Computed values

According to r²SCAN, CuMnGeS₄ (Imma) has a formation energy from the elements of -0.56 eV atom⁻¹.